Computed values

crystal  space group  case  method  remark  result
CoPt2Ni9  P-3m1  -  HSE06  -  electronic density of states near the Fermi level (within about 0.4 eV) 0.298 states/eV per atom; spin polarization near EF -38.66 %; highest spin moment of any atom 2.091 μ_B
Y4Ir7Pb6  Im-3m  under uniaxial strain of +0.5% in the [001] direction  PBEsol  -  electronic density of states near the Fermi level (within about 0.4 eV) 0.410 states/eV per atom; elastic strain energy 0.307 meV atom⁻¹; tension-positive uniaxial stress 0.961 GPa
W3MoCu2Al10  P4/mmm  biaxially strained by -1% in the (001) plane  r²SCAN  doubtful: the average over energy may be far from the value at the Fermi level itself, and can even change the other way  electronic density of states near the Fermi level (within about 0.4 eV) 0.123 states/eV per atom
La4GeAsSe2  P2/m  -  vdW-DF-cx  -  electronic density of states near the Fermi level (within about 0.4 eV) 0.330 states/eV per atom
Mg6ZnAl  Cmmm  P4/mmm ordering  r²SCAN  -  electronic density of states near the Fermi level (within about 0.4 eV) 0.363 states/eV per atom
Al4V3C6  R-3m  -  PBEsol  -  electronic density of states near the Fermi level (within about 0.4 eV) 0.342 states/eV per atom
Sc3P2Bi  P6_3/mmc  under uniaxial strain of -1.5% in the [0001] direction  PBEsol  doubtful: the average over energy may be far from the value at the Fermi level itself, and can even change the other way  electronic density of states near the Fermi level (within about 0.4 eV) 0.394 states/eV per atom
V10FeCo  I4/mmm  lattice fixed to that of Nb10FeCo  PBEsol  doubtful  electronic density of states near the Fermi level (within about 0.4 eV) 1.575 states/eV per atom; spin polarization near EF -5.18 %; highest spin moment of any atom 2.300 μ_B
Ba6W3O14  P3  -  r²SCAN  -  electronic density of states near the Fermi level (within about 0.4 eV) 0.603 states/eV per atom
VFeNi4  Cmmm  -  PBEsol  doubtful  electronic density of states near the Fermi level (within about 0.4 eV) 1.084 states/eV per atom; G_VRH 107.3 GPa; VRH-averaged elastic modulus E 277.4 GPa; frequency of the highest optical mode at Γ in the computed cell 302.1 cm⁻¹; highest spin moment of any atom 1.752 μ_B; ν_VRH 0.293
MnCo5Tl6  Cmmm  biaxially strained by +2% in the (001) plane  HSE06  -  electronic density of states near the Fermi level (within about 0.4 eV) 0.357 states/eV per atom; spin polarization near EF -11.91 %; highest spin moment of any atom 4.652 μ_B; elastic strain energy 4.422 meV atom⁻¹; mean biaxial stress (tension positive) 1.029 GPa
Fe2AlGe  I4/mmm  -  vdW-DF2  -  electronic density of states near the Fermi level (within about 0.4 eV) 0.855 states/eV per atom; spin polarization near EF -4.45 %; highest spin moment of any atom 0.113 μ_B
La3Fe2Co6Ni  R-3m  -  r²SCAN  -  electronic density of states near the Fermi level (within about 0.4 eV) 0.899 states/eV per atom; spin polarization near EF -54.28 %; highest spin moment of any atom 2.737 μ_B
U3ReO12  Im-3m  -  PBEsol+U  doubtful  electronic density of states near the Fermi level (within about 0.4 eV) 0.291 states/eV per atom; spin polarization near EF 69.81 %
In3Ga3PSb5  Pmm2  -  PBEsol  -  electronic density of states near the Fermi level (within about 0.4 eV) 0.402 states/eV per atom
FeCo3Pt4Ni6  Pm  -  v2-sregTM  -  electronic density of states near the Fermi level (within about 0.4 eV) 1.067 states/eV per atom; spin polarization near EF -66.60 %; highest spin moment of any atom 2.958 μ_B
Ru2Co4PtGeSi4  I4mm  -  r²SCAN  -  electronic density of states near the Fermi level (within about 0.4 eV) 0.415 states/eV per atom; spin polarization near EF 3.30 %; highest spin moment of any atom 0.943 μ_B
VWRh10  Imm2  -  HSE06  -  electronic density of states near the Fermi level (within about 0.4 eV) 0.779 states/eV per atom
ZrPtGe  Pnma  biaxially strained by -0.5% in the (001) plane  TASK  -  electronic density of states near the Fermi level (within about 0.4 eV) 0.194 states/eV per atom
Ti3Co2Si3  Cmcm  under uniaxial strain of +2.4% in the [010] direction  PBEsol  -  electronic density of states near the Fermi level (within about 0.4 eV) 0.787 states/eV per atom; elastic strain energy 4.398 meV atom⁻¹; tension-positive uniaxial stress 4.660 GPa
Ga2AlNAs2  P3m1  -  r²SCAN  -  electronic density of states near the Fermi level (within about 0.4 eV) 0.077 states/eV per atom
Ti4S5Se2Te  P3m1  -  r2SCAN+D3(BJ)  -  electronic density of states near the Fermi level (within about 0.4 eV) 0.486 states/eV per atom
Sr2Ca2Sn3GeN4  Pm  -  HSE06  -  electronic density of states near the Fermi level (within about 0.4 eV) 0.154 states/eV per atom
Co3RuNi4Si4  P-1  +2% biaxial strain in the (100) plane  PBEsol  -  electronic density of states near the Fermi level (within about 0.4 eV) 0.806 states/eV per atom; elastic strain energy 9.529 meV atom⁻¹; mean biaxial stress (tension positive) 6.979 GPa
Ta2Ir12AlGa  I4/mmm  lattice fixed to that of Ta2Co12AlGa  PBEsol  -  electronic density of states near the Fermi level (within about 0.4 eV) 0.496 states/eV per atom
MnCo3Al2  P-3m1  under uniaxial strain of +3% in the [0001] direction  LDA  -  electronic density of states near the Fermi level (within about 0.4 eV) 0.702 states/eV per atom; spin polarization near EF 51.00 %; highest spin moment of any atom 2.583 μ_B
Mn5Au  Cmmm  -  optB86b-vdW  -  electronic density of states near the Fermi level (within about 0.4 eV) 1.313 states/eV per atom; highest spin moment of any atom 3.608 μ_B
Ba3Fe2GeO9  P-3m1  lattice fixed to that of Ba3Fe2SnO9  HLE17  -  electronic density of states near the Fermi level (within about 0.4 eV) 0.360 states/eV per atom; spin polarization near EF -43.29 %; highest spin moment of any atom 3.651 μ_B
Hf4InC3  P63/mmc  -  TPSS  -  electronic density of states near the Fermi level (within about 0.4 eV) 0.215 states/eV per atom
RaCrS2  P4/nmm  ferromagnetic  SCAN  -  electronic density of states near the Fermi level (within about 0.4 eV) 0.177 states/eV per atom; spin polarization near EF 98.67 %; highest spin moment of any atom 3.674 μ_B
Ta4Ru2NiAl9  P4mm  -  HSE06  -  electronic density of states near the Fermi level (within about 0.4 eV) 0.455 states/eV per atom; G_VRH 75.93 GPa; VRH-averaged elastic modulus E 197.7 GPa; elastic modulus C11 246.6 GPa; elastic modulus C12 131.0 GPa; elastic modulus C13 128.3 GPa
Ti8ZnC4  I4/m  -  mBEEF  doubtful: the average over energy may be far from the value at the Fermi level itself, and can even change the other way  electronic density of states near the Fermi level (within about 0.4 eV) 0.655 states/eV per atom